Relaxed structures from a DFT study of the aqueous equilibrium [Ag(C2HO4)(H2O)2] ⇌ [Ag(C2O4)(H2O)2]⁻ + H⁺; ligand, in any protonation state: oxalate

They can include metastable forms and fragments. Learned potentials proposed many of the starting structures.

A dissolved species (1 Ag, 2 C, 5 H and 6 O atoms, singlet), relaxed in B3LYP-D4 in a continuum of water:
14
pbc="F F F"
Ag 1.357 0.905 0.572
O -1.284 -0.595 -0.884
C -0.582 -1.365 -0.196
O 0.456 -1.114 0.465
C -1.066 -2.848 -0.154
O -2.156 -3.067 -0.874
O -0.509 -3.725 0.469
O 2.796 2.559 1.072
O -0.394 1.993 -0.936
H -0.835 1.11 -0.97
H -2.421 -2.213 -1.282
H 3.258 2.41 1.914
H 2.343 3.412 1.18
H -0.963 2.539 -0.373

A dissolved species (1 Ag, 2 C, 3 H and 5 O atoms, singlet), relaxed in B3LYP-D4 in a continuum of water:
11
pbc="F F F"
Ag -0.195 1.499 -0.071
O -0.979 -0.998 -0.061
C 0.031 -1.673 -0.056
O -0.001 -2.991 -0.051
C 1.475 -1.073 -0.053
O 1.572 0.184 -0.06
O 2.396 -1.906 -0.044
O -1.66 3.159 -0.133
H -1.243 4.026 0.004
H -2.326 3.083 0.571
H 0.929 -3.311 -0.047

A dissolved species (1 Ag, 2 C, 3 H and 5 O atoms, singlet), relaxed in B3LYP-D4 in a continuum of water:
11
pbc="F F F"
Ag -1.075 -0.957 0.846
O 2.24 2.223 -0.292
C 1.846 1.516 -1.341
O 2.305 1.686 -2.448
C 0.747 0.453 -1.027
O 0.417 0.435 0.206
O 0.316 -0.241 -1.946
O -2.574 -2.386 1.553
H -2.477 -2.595 2.497
H 1.735 1.911 0.491
H -3.481 -2.046 1.46

A dissolved species (1 Ag, 2 C, 3 H and 5 O atoms, singlet), relaxed in B3LYP-D4 in a continuum of water:
11
pbc="F F F"
Ag 0.062 0.778 -1.667
O 0.898 -0.19 1.241
C -0.293 -0.435 1.002
O -0.953 -0.195 -0.051
C -1.099 -1.132 2.141
O -0.376 -1.374 3.224
O -2.27 -1.429 2.06
O 1.015 1.822 -3.337
H 0.536 -1.048 3.06
H 0.553 1.684 -4.181
H 1.926 1.519 -3.492

A dissolved species (1 Ag, 2 C, 3 H and 5 O atoms, singlet), relaxed in B3LYP-D4 in a continuum of water:
11
pbc="F F F"
Ag -0.171 1.517 -0.07
O -0.963 -0.98 -0.06
C 0.046 -1.657 -0.057
O 0.012 -2.975 -0.053
C 1.491 -1.06 -0.057
O 1.591 0.197 -0.059
O 2.411 -1.895 -0.056
O -1.616 3.191 -0.145
H -1.29 3.987 0.309
H -2.453 2.972 0.297
H 0.941 -3.297 -0.051

A dissolved species with 12 outer waters (1 Ag, 2 C, 29 H and 18 O atoms, singlet), relaxed in B3LYP-D4 in a continuum of water:
50
pbc="F F F"
Ag 0.95 -0.721 -0.077
O -1.793 -1.883 -1.072
C -1.034 -2.837 -0.805
O 0.153 -2.779 -0.39
C -1.598 -4.265 -1.003
O -2.798 -4.515 -0.55
O -0.946 -5.126 -1.581
O 1.537 1.135 1.008
O -1.688 0.941 -1.474
H -1.652 -0.029 -1.348
H -3.277 -3.762 -0.037
H 0.762 1.597 1.429
H 1.897 1.812 0.379
H -2.025 1.297 -0.622
O -4.188 -2.872 0.849
H -3.692 -2.067 1.15
H -4.931 -2.536 0.325
O 1.587 -4.806 -2.635
H 0.708 -4.902 -2.201
H 2.218 -4.724 -1.903
O 2.131 -0.421 -2.293
H 1.911 -1.174 -2.906
H 3.098 -0.391 -2.234
O -2.513 -0.85 1.526
H -2.706 0.113 1.447
H -2.062 -1.053 0.687
O 2.103 3.129 -0.732
H 2.973 3.34 -1.103
H 1.563 2.746 -1.481
O 1.359 -2.413 -3.911
H 1.473 -3.295 -3.471
H 1.852 -2.476 -4.742
O 0.646 1.88 -2.595
H 1.199 1.065 -2.596
H -0.198 1.591 -2.168
O -2.632 1.844 1.011
H -3.354 2.481 1.114
H -1.861 2.207 1.521
O 0.667 4.807 0.919
H 1.273 5.373 1.419
H 1.242 4.298 0.298
O 2.776 0.781 3.455
H 3.636 1.227 3.491
H 2.463 0.899 2.527
O -0.364 2.624 2.201
H -0.065 2.54 3.14
H -0.013 3.483 1.859
O 0.692 2.12 4.681
H 1.501 1.671 4.332
H 1.019 2.894 5.163

A dissolved species with 12 outer waters (1 Ag, 2 C, 27 H and 17 O atoms, singlet), relaxed in B3LYP-D4 in a continuum of water:
47
pbc="F F F"
Ag 0.634 2.797 -0.689
O 0.419 0.419 0.296
C 1.385 -0.265 -0.038
O 1.485 -1.509 0.306
C 2.529 0.37 -0.9
O 2.386 1.583 -1.213
O 3.486 -0.362 -1.207
O -1.017 4.185 -0.408
H -0.848 4.814 0.336
H -1.834 3.658 -0.175
H 2.327 -2.084 -0.004
O 0.07 -5.637 0.339
H -0.297 -4.744 0.564
H -0.667 -6.121 -0.063
O -0.809 -3.114 0.887
H -0.05 -2.538 0.668
H -1.013 -2.904 1.834
O -3.136 2.633 0.083
H -3.245 2.463 1.032
H -2.832 1.767 -0.302
O -1.033 6.865 -1.538
H -1.193 5.903 -1.479
H -1.889 7.245 -1.789
O -1.398 -2.243 3.409
H -2.282 -2.5 3.711
H -1.492 -1.308 3.096
O -1.49 0.289 2.354
H -2.327 0.435 1.888
H -0.818 0.265 1.639
O 2.176 -5.218 -1.338
H 1.379 -5.39 -0.772
H 1.826 -5.063 -2.228
O -0.46 6.337 1.185
H -0.675 6.824 0.361
H -1.133 6.614 1.825
O -2.152 0.389 -1.074
H -1.245 0.371 -0.72
H -2.536 -0.479 -0.794
O 3.344 -3.039 -0.301
H 3.851 -2.573 -0.986
H 2.938 -3.841 -0.737
O -3.073 -2.075 -0.294
H -2.267 -2.471 0.122
H -3.718 -2.012 0.427
O 5.589 0.789 -2.588
H 6.266 0.098 -2.626
H 4.838 0.377 -2.1

A dissolved species with 12 outer waters (1 Ag, 2 C, 31 H and 19 O atoms, singlet), relaxed in B3LYP-D4 in a continuum of water:
53
pbc="F F F"
Ag -1.253 0.799 1.978
O -2.209 -0.761 -0.805
C -2.042 -1.524 0.169
O -1.709 -1.249 1.343
C -2.283 -3.034 -0.124
O -2.645 -3.3 -1.361
O -2.15 -3.907 0.713
O 0.972 2.435 -0.348
O -1.618 1.937 -1.19
H -1.855 1.004 -0.989
H -2.688 -2.454 -1.858
H 1.109 2.747 0.573
H 0.004 2.311 -0.481
H -1.316 1.94 -2.128
O -1.379 2.968 2.493
H -0.438 3.255 2.48
H -1.82 3.419 1.724
O 1.89 3.039 -2.895
H 1.639 2.974 -1.946
H 2.575 2.339 -3.001
O -0.112 -0.795 -2.772
H -0.887 -0.872 -2.185
H -0.222 0.086 -3.199
O 2.356 -1.237 1.354
H 2.177 -0.868 0.445
H 3.318 -1.19 1.463
O 1.617 -3.893 1.926
H 0.767 -3.824 2.413
H 1.848 -2.967 1.697
O 1.349 3.112 2.319
H 1.43 2.197 2.686
H 2.063 3.638 2.707
O 1.877 -0.065 -1.018
H 1.16 -0.4 -1.614
H 1.562 0.828 -0.727
O 3.613 0.834 -2.963
H 3.083 0.437 -2.227
H 4.493 0.986 -2.587
O 1.092 0.506 3
H 1.079 0.145 3.899
H 1.582 -0.156 2.445
O -0.887 -3.716 3.219
H -1.411 -3.642 2.394
H -0.961 -2.844 3.634
O -0.406 1.822 -3.674
H 0.445 2.31 -3.504
H -0.734 2.126 -4.533
O -2.44 -6.654 0.027
H -2.059 -7.141 0.773
H -2.34 -5.711 0.272
O -2.634 3.949 0.318
H -2.292 4.793 -0.016
H -2.31 3.265 -0.319

A dissolved species (1 Ag, 2 C, 5 H and 6 O atoms, singlet), relaxed in B3LYP-D4 in a continuum of water:
14
pbc="F F F"
Ag 1.055 -0.473 1.005
O -2.441 2.165 -2.367
C -1.728 2.144 -1.388
O -1.585 3.191 -0.589
C -0.901 0.893 -0.955
O -0.224 1.08 0.099
O -0.985 -0.123 -1.658
O 0.537 -2.233 -0.784
O 2.523 -1.501 2.361
H -0.964 2.938 0.129
H -0.077 -1.568 -1.179
H -0.039 -2.901 -0.381
H 2.492 -1.163 3.271
H 2.337 -2.451 2.438

A dissolved species (1 Ag, 2 C, 3 H and 5 O atoms, singlet), relaxed in B3LYP-D4 in a continuum of water:
11
pbc="F F F"
Ag -0.563 1.285 0.584
O 1.318 -0.449 0.022
C 0.758 -1.412 -0.464
O 1.417 -2.477 -0.877
C -0.79 -1.508 -0.661
O -1.197 -2.564 -1.17
O -1.475 -0.517 -0.289
O -0.118 3.234 1.532
H 0.757 -3.116 -1.229
H 0.702 3.627 1.191
H -0.808 3.897 1.362

A dissolved species (1 Ag, 2 C, 5 H and 6 O atoms, singlet), relaxed in B3LYP-D4 in a continuum of water:
14
pbc="F F F"
Ag 0.95 -0.333 1.406
O -1.852 3.251 -0.639
C -1.71 2.205 -1.23
O -2.265 1.972 -2.41
C -0.866 1.007 -0.691
O -0.313 1.192 0.422
O -0.838 0 -1.428
O 0.732 -2.044 -0.491
O 2.237 -1.384 2.918
H -2.013 1.064 -2.688
H 0.115 -1.404 -0.919
H 0.168 -2.764 -0.169
H 2.863 -1.991 2.49
H 2.79 -0.77 3.429

A dissolved species (1 Ag, 2 C, 3 H and 5 O atoms, singlet), relaxed in B3LYP-D4 in a continuum of water:
11
pbc="F F F"
Ag -0.107 1.631 -0.381
O 0.323 -3.063 -0.788
C 0.037 -2.695 0.452
O -0.095 -3.494 1.353
C -0.115 -1.155 0.649
O -0.382 -0.725 1.771
O 0.064 -0.499 -0.43
O -0.316 3.808 -0.434
H 0.38 -2.252 -1.339
H 0.136 4.206 -1.198
H 0.074 4.239 0.346

A dissolved species with 12 outer waters (1 Ag, 2 C, 29 H and 18 O atoms, singlet), relaxed in B3LYP-D4 in a continuum of water:
50
pbc="F F F"
Ag 0.21 0.217 -0.868
O -2.147 4.016 -3.237
C -2.411 2.87 -3.532
O -3.354 2.563 -4.407
C -1.687 1.624 -2.933
O -0.772 1.863 -2.105
O -2.099 0.522 -3.347
O -0.812 -1.656 -2.256
O 1.653 -0.726 0.564
H -3.382 1.583 -4.484
H -1.37 -0.975 -2.695
H -1.348 -2.072 -1.535
H 2.338 -1.3 0.139
H 2.088 -0.071 1.168
O -2.065 -2.738 -0.095
H -1.305 -2.781 0.542
H -2.356 -3.656 -0.204
O 1.386 3.531 1.32
H 1.964 3.852 0.611
H 1.811 2.698 1.64
O -1.149 3.161 0.361
H -1.016 2.868 -0.565
H -0.232 3.306 0.71
O 0.911 0.608 4.388
H 1.33 0.05 5.061
H 0.165 0.06 4.024
O 1.642 -2.577 -2.969
H 1.521 -3.445 -3.384
H 0.729 -2.268 -2.743
O -1.131 -0.819 3.307
H -1.401 -0.281 2.525
H -0.73 -1.617 2.903
O 1.969 -4.606 0.912
H 2.46 -3.961 0.349
H 2.594 -4.857 1.609
O -1.73 0.555 0.993
H -1.613 1.53 0.88
H -2.577 0.345 0.571
O 0.068 -2.702 1.607
H 0.614 -1.95 1.272
H 0.662 -3.48 1.488
O 2.47 1.174 2.274
H 3.399 1.23 2.546
H 1.954 0.959 3.101
O 3.088 -2.628 -0.695
H 2.608 -2.642 -1.568
H 4.033 -2.589 -0.907
O -2.497 5.409 -0.63
H -2.453 5.114 -1.556
H -2.03 4.687 -0.152

A dissolved species with 12 outer waters (1 Ag, 2 C, 27 H and 17 O atoms, singlet), relaxed in B3LYP-D4 in a continuum of water:
47
pbc="F F F"
Ag -0.301 1.309 -0.109
O 0.493 0.137 -2.345
C -0.049 -0.961 -2.385
O 0.43 -1.932 -3.106
C -1.349 -1.233 -1.561
O -1.973 -2.281 -1.791
O -1.656 -0.347 -0.715
O 0.541 3.122 0.876
H -0.019 -2.855 -3.039
H 1.467 3.177 0.52
H 0.083 3.929 0.518
O -1.576 -0.196 3.41
H -2.242 -0.06 2.697
H -0.914 0.521 3.313
O 2.921 3.095 -0.393
H 3.016 2.122 -0.586
H 3.761 3.382 -0.004
O 2.947 0.437 -0.853
H 2.464 0.126 -0.049
H 2.294 0.32 -1.568
O 0.562 1.646 3.194
H 0.982 2.032 3.978
H 0.536 2.358 2.516
O 1.472 4.62 -2.199
H 2.081 4.105 -1.619
H 2.014 5.332 -2.571
O -3.434 -0.179 1.356
H -3.932 0.637 1.198
H -2.874 -0.295 0.553
O -2.063 -3.687 0.552
H -2.253 -3.16 -0.259
H -2.925 -3.904 0.938
O -0.523 -5.575 -0.727
H -1.077 -4.961 -0.188
H 0.334 -5.604 -0.273
O -0.233 -2.273 2.156
H -0.885 -2.738 1.588
H -0.756 -1.6 2.655
O -0.523 5.222 -0.425
H -0.377 6.088 -0.015
H 0.181 5.138 -1.118
O 1.493 -0.28 1.354
H 1.306 0.345 2.087
H 0.905 -1.055 1.524
O -0.34 -4.375 -3.163
H -0.38 -4.823 -2.276
H 0.372 -4.825 -3.645

A dissolved species with 12 outer waters (1 Ag, 2 C, 31 H and 19 O atoms, singlet), relaxed in B3LYP-D4 in a continuum of water:
53
pbc="F F F"
Ag -1.02 0.249 0.246
O -1.694 3.664 -3.501
C -1.175 2.598 -3.762
O -0.681 2.323 -4.955
C -1.025 1.436 -2.732
O -1.472 1.659 -1.583
O -0.467 0.41 -3.177
O 0.041 -1.407 -1.207
O 1.881 -2.194 0.623
H -0.316 1.411 -4.922
H -0.124 -0.881 -2.024
H -0.585 -2.175 -1.195
H 1.375 -1.909 -0.174
H 2.773 -2.489 0.319
O -0.1 0.572 2.426
H -0.422 -0.233 2.895
H 0.874 0.464 2.292
O -0.96 3.156 2.5
H -0.651 2.223 2.598
H -0.481 3.656 3.177
O 1.982 1.845 -0.553
H 1.263 2.499 -0.359
H 1.603 1.261 -1.228
O -0.076 3.618 -0.086
H -0.71 3.114 -0.632
H -0.394 3.501 0.841
O -1.97 5.616 -5.547
H -1.875 4.956 -4.829
H -2.402 6.374 -5.126
O -0.143 -3.621 1.706
H 0.124 -4.472 2.086
H 0.689 -3.2 1.366
O 4.502 -2.683 -0.034
H 4.842 -1.908 0.479
H 4.903 -3.461 0.383
O -2.999 -0.621 1.483
H -2.519 -1.04 2.24
H -3.523 0.1 1.863
O -1.302 -1.745 3.287
H -0.879 -2.498 2.799
H -1.489 -2.064 4.182
O 2.5 0.262 1.633
H 2.275 -0.642 1.295
H 2.345 0.853 0.853
O 5.181 -0.377 1.33
H 5.6 -0.508 2.194
H 4.264 -0.069 1.532
O -1.541 -3.565 -0.751
H -2.449 -3.215 -0.582
H -1.14 -3.683 0.138
O -4.016 -2.411 -0.311
H -4.667 -2.986 0.12
H -3.748 -1.76 0.382

A dissolved species (1 Ag, 2 C, 4 H and 6 O atoms, charge -1, singlet), relaxed in B3LYP-D4 in a continuum of water:
13
pbc="F F F"
Ag -0.023 1.154 -0.898
O -0.032 0.799 1.241
C 0.129 -0.371 1.721
O 0.306 -1.422 1.065
C 0.096 -0.467 3.261
O -1.029 -0.67 3.783
O 1.199 -0.339 3.851
O 0.388 -1.391 -1.654
O -0.023 1.997 -2.966
H 0.342 -1.479 -0.668
H -0.777 2.588 -3.134
H -0.477 -1.691 -1.972
H -0.101 1.293 -3.632

A dissolved species with 12 outer waters (1 Ag, 2 C, 26 H and 17 O atoms, charge -1, singlet), relaxed in B3LYP-D4 in a continuum of water:
46
pbc="F F F"
Ag 0.345 -0.278 0.916
O -2.079 -0.706 -2.446
C -1.432 0.066 -1.697
O -1.867 0.657 -0.671
C 0.057 0.298 -2.052
O 0.922 0.033 -1.157
O 0.332 0.718 -3.197
O -0.018 -0.247 3.06
H -0.208 0.727 3.21
H -0.857 -0.751 3.271
O -2.926 -2.949 -0.921
H -2.808 -2.198 -1.54
H -2.007 -3.286 -0.814
O -0.216 -3.689 -0.957
H -0.174 -3.347 -1.887
H 0.306 -3.06 -0.436
O -0.577 2.879 0.476
H 0.329 2.871 0.09
H -1.032 2.115 0.052
O 1.901 3.011 -3.345
H 2.755 2.831 -3.767
H 1.417 2.154 -3.377
O -0.44 -2.731 -3.508
H -1.043 -1.993 -3.264
H 0.349 -2.291 -3.897
O -0.247 2.395 3.181
H 0.714 2.546 3.347
H -0.375 2.591 2.219
O 2.585 -0.255 3.976
H 1.639 -0.398 3.742
H 2.663 -0.536 4.9
O 2.028 2.652 -0.572
H 1.902 1.688 -0.661
H 2.049 2.945 -1.511
O 2.496 2.493 3.628
H 2.61 1.53 3.817
H 2.763 2.944 4.443
O -3.359 -1.015 1.014
H -2.885 -0.322 0.504
H -3.265 -1.806 0.432
O -2.311 -1.521 3.444
H -2.712 -1.368 2.544
H -2.205 -2.482 3.516
O 1.768 -1.286 -4.507
H 1.388 -0.462 -4.132
H 1.726 -1.165 -5.468

A dissolved species with 12 outer waters (1 Ag, 2 C, 28 H and 18 O atoms, charge -1, singlet), relaxed in B3LYP-D4 in a continuum of water:
49
pbc="F F F"
Ag -0.277 1.505 -2.47
O 0.345 1.37 -0.296
C 0.541 0.26 0.268
O 0.879 -0.816 -0.295
C 0.325 0.216 1.793
O -0.874 0.326 2.185
O 1.334 0.071 2.519
O 0.648 -0.9 -2.992
O -0.781 2.699 -4.339
H 0.845 -0.909 -2.022
H -1.744 2.501 -4.446
H -0.193 -1.4 -3.074
H -0.321 2.28 -5.112
O -3.009 0.6 0.533
H -3.639 -0.06 0.857
H -2.206 0.492 1.108
O -2.611 0.415 -2.159
H -2.765 0.463 -1.183
H -2.408 -0.527 -2.357
O 0.544 1.513 -6.386
H 1.189 0.894 -5.956
H 1.089 2.147 -6.877
O 1.484 0.942 5.114
H 1.354 0.612 4.191
H 0.816 0.46 5.655
O 3.992 0.218 5.812
H 3.055 0.456 5.571
H 4.01 -0.751 5.818
O -3.431 2.021 -4.193
H -3.779 1.465 -4.906
H -3.241 1.399 -3.447
O -1.02 -2.822 -0.14
H -0.607 -3.688 -0.006
H -0.279 -2.174 -0.097
O -1.803 -2.177 -2.665
H -1.583 -2.545 -1.77
H -2.297 -2.866 -3.133
O -1.966 -0.906 4.335
H -1.515 -0.454 3.575
H -2.013 -1.839 4.078
O 2.22 -0.181 -5.067
H 2.453 -0.978 -5.566
H 1.678 -0.501 -4.303
O -0.455 -0.437 6.555
H -1.023 -0.673 5.777
H -0.103 -1.281 6.874
O 5.634 1.211 3.824
H 6.443 1.501 4.269
H 5.066 0.85 4.547

A dissolved species with 12 outer waters (1 Ag, 2 C, 30 H and 19 O atoms, charge -1, singlet), relaxed in B3LYP-D4 in a continuum of water:
52
pbc="F F F"
Ag -1.055 0.919 -1.271
O 0.373 -0.645 -2.204
C 1.596 -0.627 -1.885
O 2.429 -1.493 -2.234
C 2.085 0.559 -0.975
O 3.244 0.492 -0.503
O 1.267 1.497 -0.783
O -2.914 2.199 -1.13
O 0.28 2.816 1.398
O -1.934 -0.639 0.72
H -3.547 1.649 -0.607
H -2.639 2.942 -0.532
H -0.046 2.053 1.935
H 0.72 2.389 0.625
H -1.47 -0.234 1.488
H -2.844 -0.269 0.705
O -1.255 -2.599 -1.08
H -0.613 -2.059 -1.588
H -1.512 -1.991 -0.348
O 4.684 -1.676 0.571
H 4.134 -0.941 0.227
H 4.908 -2.17 -0.244
O -3.464 -2.648 -2.665
H -3.207 -2.212 -3.492
H -2.646 -2.63 -2.1
O 4.927 -2.653 -2.081
H 4.06 -2.196 -2.167
H 4.73 -3.587 -2.245
O -5.528 -1.326 -1.468
H -4.779 -1.791 -1.926
H -6.015 -0.877 -2.176
O 2.503 3.735 2.689
H 2.311 3.829 3.634
H 1.641 3.473 2.276
O -0.513 0.565 2.754
H -0.93 0.654 3.624
H 0.36 0.11 2.913
O 1.31 -3.898 -3.061
H 1.684 -3.025 -2.794
H 0.487 -3.968 -2.554
O -4.451 0.427 0.275
H -5.113 0.675 0.937
H -4.903 -0.203 -0.35
O 1.898 -0.6 2.986
H 2.572 0.084 2.721
H 2.161 -0.891 3.872
O 3.664 1.262 2.117
H 3.53 1.138 1.149
H 3.304 2.155 2.326
O -1.911 4.15 0.46
H -1.116 3.691 0.837
H -2.456 4.384 1.227
